According to PBEsol (partly with r2SCAN force constants) + T-matrix and Boltzmann transport, Cl_{C} in 4H-silicon carbide (P6_3mc) (4H polytype, C(h) site, q = +3, no phonon-carrier scattering, defect concentration 1×10²⁰ cm⁻³, directionally averaged) (remark: the same calculation in r2SCAN missed its lab check on dopants that give free carriers; the defect's scattering is probably a little low; from a small supercell, whose images affect the defect strongly) has a κ_lat(200 K) of 381 W/mK, a κ_lat(400 K) of 151 W/mK and a κ_lat(600 K) of 101 W/mK.